First-principles data

compound, system, functional, remark, "C 1s CLS referenced to C bonded to 3 H and C in the free iPrOH molecule, mean of 2 such atoms [eV]", "initial-state part of the C 1s shift (relative to C bonded to 3 H and C in gaseous iPrOH, a mean over 2 such atoms) [eV]", "final-state (screening) part of the C 1s shift (relative to C bonded to 3 H and C in gaseous iPrOH, a mean over 2 such atoms) [eV]"
dehydrated amorphous SiO2 surface exposing strained silicon atoms and bearing 1.4 free OH groups per square nanometer, "C atom (bonded to 3 H and C; 2.2 Å above the adsorbate-free surface's top heavy atom) of intact adsorbed iPrOH, 0.69 nm⁻² coverage", r2SCAN ΔSCF on r2SCAN+rVV10 geometries, "not checked against measurements; one small patch, and a learned potential made the glass; the surface is metastable, as it has a lower form; at best metastable, as a reacted form is lower", 1.33, 1.93, -0.60